Computed values

Formula & Space group & System & Theory & Remark & Result \\
\hline
SiMeCl3 adsorbed on Si(100)-(2×1), with one OH and one H on each dimer, and every OH on the same side of the row & - & coverage 0.85 per nm², intact & r²SCAN+rVV10 & the clean slab may have lower forms & slab deformation energy 0.01 eV; adsorbate preparation energy 0.01 eV; ΔE_int of the deformed adsorbate and slab -0.44 eV; ΔE_c,nl on adsorption (nonlocal dispersion term) -0.24 eV \\
H-passivated 4H-SiC(11-20) & - & reaction SiCl2(g) + H* → SiHCl2* (insertion in a surface bond) at a surface Si atom, 1.07 nm² cell & HSE06-D3(BJ)//r²SCAN+rVV10 & not checked against measurements & activation barrier from the adsorbed state 0.80 eV; transition-state energy relative to the separated reactants 0.04 eV; reverse barrier 1.87 eV; overall reaction barrier, maximum energy rise from any state to a subsequent state 0.80 eV \\
amorphous Al2O3 with 7.2 OH per nm² & - & reaction C6H4N3* + H* → benzotriazole at a full inhibitor layer of benzotriazole (bound by benzotriazole + OH* → C6H4N3* + H2O; 3.6 per nm²), 1.11 nm² cell & r²SCAN+rVV10 & one patch of a glass that a learned potential made; other bonds change too; the slab has a lower form & d_TS(H–N) of the bond formed in the reaction 1.28 Å; d_TS(O–H) of the bond cleaved in the reaction 1.20 Å; d_TS(N–Al) of the bond cleaved in the reaction 2.02 Å; minimum possible magnitude of the transition state's imaginary frequency 670 cm^-1; E_a(with ZPE) − E_a(without ZPE) -0.11 eV \\
MoSi2 & - & (530) surface, C11b structure, unreconstructed, vicinal to (110) & RPBE on rescaled PBEsol geometries & not checked against measurements & electron work function 4.3 eV \\
amorphous In-Zn-O with In:Zn = 1:5 & - & O atom (bonded to 1 In and 2 Zn at 1.88 to 2.09 Å), defect-free, quenched sample 1 & r²SCAN with semicore states & such values missed their lab check; a learned potential made the glass & oxygen-17 quadrupolar coupling C_Q 3.77 MHz \\
a free-standing (001) film of 5 cation layers cut from tetragonal (P42/nmc) HfO2 & - & indexed on a 3.6 × 3.6 × 5.2 Å cell, bare & r²SCAN+rVV10 & the same calculation in HSE06 missed its lab check; it may have no barrier to the lower form; only metastable; the k-mesh can miss a band edge & bulk-referenced ionization potential (average of the two surfaces) 8.28 eV \\
wurtzite GaN with In on 50% of the cation sites & - & stress-free, one quasi-random Ga24In24N48 cell, lowest unconstrained path found for polarization reversal in 48 formula units & r²SCAN & not checked against measurements & switching barrier E_b 95.8 meV per formula unit \\
gaseous Rh(EtCp)(CO)2⁻ & - & doublet, anion of: dicarbonyl(ethylcyclopentadienyl)rhodium & ωB97X-D3(BJ) & - & Hirshfeld charge q(Rh) 0.17 e; Hirshfeld charge on the EtCp ligand -0.59 e; net Hirshfeld charge of each carbonyl (CO) ligand -0.29 e; Hirshfeld spin population on the Rh atom 0.45; Hirshfeld spin population on the ethylcyclopentadienyl ligand 0.22; Hirshfeld spin density on each carbonyl ligand 0.18 \\
I_Co defect 3.0 Å beneath the Co/Si-terminated (100) surface of CoSi & - & I relaxes off the site & RPBE on rescaled rev-vdW-DF2 geometries & the same calculation in rev-vdW-DF2 missed its lab check on pure metals; the clean slab may be magnetic; metastable, as a structure with a displaced host atom lies over 1 eV lower & formation energy of substitutional I on the Co site, with μ_I from gas-phase HI − ½ H2 and μ_Co from ferromagnetic bulk Co 7.60 eV \\
MoH2Cp2 adsorbed on Mo(321) & - & - & detailed balance with unit sticking on RPBE//rev-vdW-DF2 & the same calculation in rev-vdW-DF2 missed its lab check on binding energies & common logarithm of the desorption rate coefficient k_des in s⁻¹ at 200 °C -7.2; common logarithm of the desorption rate coefficient k_des in s⁻¹ at 300 °C -2.9; common logarithm of the desorption rate coefficient k_des in s⁻¹ at 400 °C 0.0 \\
Al-doped rutile TiO2 with 2 Al replacing Ti and 1 O vacancy per 16 formula units & - & lowest arrangement found, (101) film at +1% biaxial strain, space group P1 & LDA & not checked against measurements; the rutile cell can't hold a distortion that may lower it; for one orientation of the dopants & theoretical electronic band gap 1.9 eV \\
reduced-density amorphous InGaZnO4 (ρ = 5.24 g cm⁻³) & - & In atom (bonded to 6 O at 2.05 to 2.56 Å), defect-free, quenched sample 5 & r²SCAN & such values missed their lab check, which had only other elements; a learned potential made the glass & nuclear quadrupole interaction constant C_Q(¹¹⁵In) -250 MHz; asymmetry parameter of the nuclear quadrupole interaction 0.52 \\
AlN(10-10), with one OH on each top Al and one H on each top N, after adsorbing 8.6 HCl per nm² & - & removal of one surface atom as NH3(g), 0.93 nm² cell & HSE06//r²SCAN+rVV10 & not checked against measurements; a rebuilt layer, which a real surface needn't reach; an upper bound; the starting surface has a lower form & E_removal (easiest site found, any ligands from the surface) 1.58 eV \\
gas-phase dissociation WPhCl5 → WPhCl4 + Cl & - & - & B2GP-PLYP-D3(BJ)//ωB97X-D3(BJ) & not checked against measurements & ΔE_diss(0 K) 2.02 eV \\
hydroxylated rutile SnO2(110), with 4.7 terminal OH and 4.7 bridging OH per nm², after replacing 9.3 OH per nm² by F & - & removal of one surface atom as SnF4(g), 1.29 nm² cell & RPBE//r²SCAN+rVV10 & not checked against measurements; an upper bound; sensitive to the slab's thickness & E_removal (easiest site found, any ligands from the surface) 3.88 eV \\
transfer of the CH3C(CH)CHC(CH2)CH3 ligand from adsorbed Ru(CH3C(CH)CHC(CH2)CH3) to the Ru(10-15) surface, giving Ru* and CH3C(CH)CHC(CH2)CH3* & - & - & harmonic transition-state theory on optB88-vdW//rev-vdW-DF2 & the same calculation in rev-vdW-DF2 missed its lab check on barriers; the barrier may be far too high, as the path may not begin at the reactant's lowest pose & log10(k_f/s⁻¹) at 200 °C -1.3; log10(k_f/s⁻¹) at 300 °C 1.3; log10(k_f/s⁻¹) at 400 °C 3.1; log10 k_b (s⁻¹ per site, unit coverages) at 300 °C 5.8 \\
amorphous SiO2 with 4.1 OH per nm² & - & C atom (in a molecule with no bond to the surface; bonded to O and Co; one of 2 alike) of intact adsorbed CoCp(CO)2, coverage 0.69 per nm² & r²SCAN ΔSCF on r²SCAN+rVV10 geometries & not checked against measurements; one small patch, and a learned potential made the glass; the surface is metastable, as it has a lower form & core-level C 1s binding-energy shift (relative to C bonded to O and Co in gaseous CoCp(CO)2) -0.27 eV; initial-state part of the C 1s shift (relative to C bonded to O and Co in gaseous CoCp(CO)2) 0.38 eV; final-state (screening) part of the C 1s shift (relative to C bonded to O and Co in gaseous CoCp(CO)2) -0.65 eV \\
the gas-phase dissociative ionization e⁻ + BH2(NH3) → BH(NH3) + H⁺ + 2 e⁻ & - & - & ωB97M-V//ωB97X-D3(BJ) & not checked against measurements; a ground state's spin is unsure & thermochemical threshold E_th(0 K) 17.54 eV \\
V_O near the a-SiO2/a-InGaZnO4 interface, model 2 & - & 2.3 Å into the amorphous InGaZnO4 from interface 1, at a site bonded to 1 Ga + 1 In + 1 Zn, Fermi level at the VBM of amorphous InGaZnO4, against O2 molecules & HISS & one site in one model; the defect moves or rebonds away from this site; not converged with the cell's size; an unsure charge correction; a lower structure may be missing; not checked against measurements & E_f (q = +2) -3.53 eV \\
CH3OH(ads) → CH2OH(ads) + H(ads) on the Co(0001) surface & - & - & optB88-vdW//rev-vdW-DF2 & not checked against measurements & ΔE of reaction with adsorbates at infinite separation 0.16 eV \\
2H-MoSe2 & P63/mmc & interstitial Ru & DD-RSH-CAM & a lower state may be missing; less sure for a partly filled d or f shell; this method missed its lab check & (2+/+) defect level above the top of the valence band 0.33 eV; (2+/+) defect level below the bottom of the conduction band 1.05 eV; (+/0) defect level above the top of the valence band 0.68 eV; (+/0) defect level below the bottom of the conduction band 0.71 eV \\
amorphous In-Ga-Zn-O (In:Ga:Zn = 2:1:2) & - & O atom (neighbours Ga at 1.84 Å (which has 4 O), Ga at 1.90 Å (5 O), Zn at 1.96 Å (5 O)), defect-free, quenched sample 3 & HSE06 ΔSCF on r²SCAN geometries & not checked against measurements; a learned potential made the glass & O 1s core-level binding energy shift relative to the O average in the defect-free film -0.17 eV \\
tungstenite (tungsten disulfide) & P63/mmc & interstitial H atom paired with an interstitial H atom (H_i–H_i), 2H polytype, at the measured lattice, charge 0, C2h symmetry, local vibrational mode: the 3rd highest of 5, mainly a rattling of the whole H2 molecule & PBEsol & - & harmonic wavenumber 637 cm^-1 \\
CaZn5 & P6/mmm & averaged over orientations, single crystal with fully diffuse surfaces & RPBE + a Boltzmann size-effect model & not checked against measurements; its bulk resistivity comes from a calculation that missed its lab check & resistivity of a 5 nm wide square wire at 295 K 41.2 μΩ cm; resistivity of a 10 nm wide square wire at 295 K 28.3 μΩ cm; resistivity of a 20 nm wide square wire at 295 K 21.8 μΩ cm; resistivity of a 50 nm wide square wire at 295 K 18.2 μΩ cm \\
gaseous Sn(allyl)Me2 & - & name: (allyl)dimethyltin & ωB97M-V//ωB97X-D3(BJ) & not checked against measurements & adiabatic IP 6.09 eV \\
gaseous Fe(CO)(NO) & - & name: carbonyl(nitrosyl)iron & CCSD(T)//ωB97X-D3(BJ) & not checked against measurements; a ground state's spin is unsure & adiabatic IP 7.20 eV \\
bare W(110) slab & - & C atom (in C6H5CoO; bonded to H, 2 C and Co; one of 5 alike) of the adsorbed product of the step CoCp(CO)2 → Co(C5H5)(CO)* + CO*, coverage 0.88 per nm² & PBEsol ΔSCF on r²SCAN+rVV10 geometries & its lab check passed, but had no case like this; the product may have lower forms & C 1s binding energy (referenced to the Fermi level, calibrated to one measured line) 284.53 eV \\
reaction 8/3 MoSi2(s) + Mo(CO)6(g) → 3 SiO2(s) + 11/3 MoC(s) + 7/3 SiC(s) & - & - & rev-vdW-DF2 & this method missed its lab check, putting depositions too far uphill & electronic energy change of the reaction, ΔE -16.04 eV; Gibbs free energy change at 200 °C for gaseous reactants and products each at 1 bar -13.98 eV; Gibbs free energy change at 300 °C for gaseous reactants and products each at 1 bar -13.54 eV; Gibbs free energy change at 400 °C for gaseous reactants and products each at 1 bar -13.11 eV \\
gaseous TaH2 & - & - & ωB97M(2)//PBE0-D3(BJ) & - & spin-state splitting E_BS-doublet − E_quartet 24.2 kJ/mol \\
reaction SiFClBrI⁺(g) → SiFClBr(g) + I⁺(g) & - & - & ωB97M-V//ωB97X-D3(BJ) & not checked against measurements & ΔE_diss(0 K) 3.51 eV \\
beta-Si3N4 (0001) surface, 6.0 NH2/nm² + 6.0 NH/nm² & - & reaction N-H* + AlMe2Cl → N-AlMeCl* + CH4 (first ligand exchange), 1.50 nm² cell & transition-state theory on ωB97M-V//r²SCAN+rVV10 & r2SCAN+rVV10 missed its lab check on barriers & lg(r/s⁻¹) per free surface site, gas → TS, 1 Torr, 400 °C 1.0; lg(k/s⁻¹), adsorbed state → TS, at 100 °C -6.6; lg(k/s⁻¹), adsorbed state → TS, at 200 °C -2.4; lg(k/s⁻¹), adsorbed state → TS, at 300 °C 0.3; lg(k/s⁻¹), adsorbed state → TS, at 400 °C 2.2 \\
bare Ir(111) slab & - & surface Ir atom (bonded to 9 Ir, and to S of the adsorbate; 0.1 Å above the adsorbate-free surface's top heavy atom; one of 2 alike) beside intact adsorbed SO2, coverage 0.98 per nm² & r²SCAN ΔSCF on r²SCAN+rVV10 geometries & - & Ir 4f7/2 binding energy (referenced to the Fermi level, calibrated to one measured line) 60.55 eV; Ir 4f7/2 core-level shift with respect to the substrate line -0.26 eV; Ir 4f7/2 CLS in the initial-state approximation, relative to the substrate peak -0.41 eV; Ir 4f7/2 final-state shift vs. the substrate line 0.15 eV \\